r²SCAN+rVV10 predicts that a top Ga atom (originally bonded to 5 F) carrying 3 CH3 (the surface has 3 F fewer) on a-GaF3 (1.39 nm² cell) (remark: a state may be metastable; one site of one small amorphous model) has an atoms-in-molecules (AIM) Bader charge of Ga of 1.42 e, a total net charge on the ligands (Bader) of -0.92 e, an outward displacement of the Ga atom of 1.78 Å, a shortest surface bond of the Ga atom of 1.97 Å and a Nb(Ga–surface), remaining of 1.

r²SCAN+rVV10 predicts that a top Ga atom (originally bonded to 3 O) carrying 3 CH3COO (the surface has 3 H on its O atoms) on clean β-Ga2O3(010) (1.37 nm² cell) (remark: a state may be metastable; the surface is metastable, as it has a lower form) has an atoms-in-molecules (AIM) Bader charge of Ga of 2.02 e, a total net charge on the ligands (Bader) of -2.05 e, an outward displacement of the Ga atom of 1.80 Å, a shortest surface bond of the Ga atom of 1.88 Å and a Nb(Ga–surface), remaining of 2.